Computed values

compound	symmetry	system	theory	remark	result
Ag2SeO3	P21/c	F on O's site, site 4e at 0.31 0.22 0.81	r²SCAN with HSE06 band edges	-	transition level above valence band (+1/0) 2.10 eV; transition level below conduction band (+1/0) 1.24 eV; transition level above valence band (0/-1) 2.15 eV; transition level below conduction band (0/-1) 1.20 eV
InAsSe3	C2/m	F dopant on a Se site, Wyck. 4i, x/a = 0.32, y/b = 0, z/c = 0.41	r²SCAN+rVV10 with HSE06 band edges	-	transition level above valence band (+1/0) 0.83 eV; transition level below conduction band (+1/0) 0.05 eV
bismuth tetrathiophosphate (BiPS4)	Ibca	Fe dopant on a Bi site, 8e (0, 0.25, 0.11)	r²SCAN+rVV10 with HSE06 band edges	further charges may be stable	transition level above valence band (+3/+2) 0.64 eV; transition level below conduction band (+3/+2) 1.65 eV; transition level above valence band (+2/0) 0.97 eV; transition level below conduction band (+2/0) 1.32 eV; transition level above valence band (0/-1) 1.35 eV; transition level below conduction band (0/-1) 0.93 eV
sodium tetrahydridoborate (NaBH4)	P4_2/nmc	Ca dopant on a Na site	DFT-HSE06	-	transition level above valence band (+1/0) 6.59 eV; transition level below conduction band (+1/0) 1.03 eV; transition level above valence band (0/-1) 7.33 eV; transition level below conduction band (0/-1) 0.29 eV
bismuth diselenide (BiSe2)	C2/m	I dopant on a Se site, Wyck. 4i, x/a = 0.31, y/b = 0, z/c = 0.38	DFT-HSE06	-	transition level above valence band (+1/0) 0.79 eV; transition level below conduction band (+1/0) 0.00 eV
CdInPS	R3m	Sn dopant on an In site	r²SCAN+rVV10 with HSE06 band edges	-	transition level above valence band (+1/0) 1.56 eV; transition level below conduction band (+1/0) 0.01 eV
ScPSe3S	P-1	Cr dopant on a Sc site	r²SCAN+rVV10 with HSE06 band edges	-	transition level above valence band (+1/0) 0.28 eV; transition level below conduction band (+1/0) 1.72 eV
C9H8O4S	P-1	O-site vacancy, Wyck. 2i, x/a = 0.24, y/b = 0.61, z/c = 0.89	r²SCAN+rVV10 with HSE06 band edges	-	transition level above valence band (0/-1) 3.02 eV; transition level below conduction band (0/-1) 0.31 eV
Al2AsP	P-4m2	C on P's site	r²SCAN with HSE06 band edges	-	transition level above valence band (0/-1) 0.07 eV; transition level below conduction band (0/-1) 1.85 eV
BaCaTe4 (barium calcium telluride)	P4/nbm	H interstitial defect	r²SCAN+rVV10 with HSE06 band edges	further charges may be stable	transition level above valence band (+1/-1) 0.13 eV; transition level below conduction band (+1/-1) 0.72 eV
strontium nitride fluoride (Sr2NF)	Fd-3m	C dopant on a N site	r²SCAN with HSE06 band edges	further charges may be stable	transition level above valence band (+1/0) 1.07 eV; transition level below conduction band (+1/0) 1.37 eV; transition level above valence band (0/-1) 1.99 eV; transition level below conduction band (0/-1) 0.46 eV
Sr2MgTeO6	C2/m	Mg-on-Sr antisite	DD-RSH-CAM	-	transition level above valence band (+2/+1) 1.34 eV; transition level below conduction band (+2/+1) 5.04 eV; transition level above valence band (+1/0) 1.64 eV; transition level below conduction band (+1/0) 4.75 eV; transition level above valence band (0/-2) 5.84 eV; transition level below conduction band (0/-2) 0.54 eV
aluminium antimonide (AlSb)	-	H interstitial defect	r²SCAN+rVV10 with HSE06 band edges	-	transition level above valence band (+1/-1) 0.60 eV; transition level below conduction band (+1/-1) 1.16 eV
m-hafnium(IV) oxide	-	complex formed by a Mg dopant on a Hf site and a Sr dopant on a Hf site	DFT-r2SCAN	the host may rearrange around Mg_Hf–Sr_Hf(-2); Mg_Hf–Sr_Hf(-4) may not be converged	transition level above valence band (-2/-4) 1.47 eV
Dy2OS2	Pnma	Sm on Dy's site, site 4c at 0.04 0.25 0.21	r²SCAN with HSE06 band edges	4f levels left out	transition level above valence band (+1/0) 0.10 eV; transition level below conduction band (+1/0) 3.03 eV
Li2O	Fm-3m	interstitial Cu	DD-RSH-CAM	-	transition level above valence band (0/-1) 8.05 eV; transition level below conduction band (0/-1) 1.07 eV